Calculated properties

[GGA-PBEsol] CuAuTi2 (space group P4mm, #99): E_f = -0.33 eV/atom
[SevenNet-0 (machine-learned potential)] Ni4LuAs2 (space group P42/mnm, #136): E_f = -0.63 eV/atom
[MACE-MPA-0+D3(BJ) (machine-learned potential)] Cd3MgO4 (space group P-43m, #215): E_f = -1.56 eV/atom
[PET-OMat-S (machine-learned potential)] AlGaIn2SeS5 (space group P1, #1): E_f = -0.60 eV/atom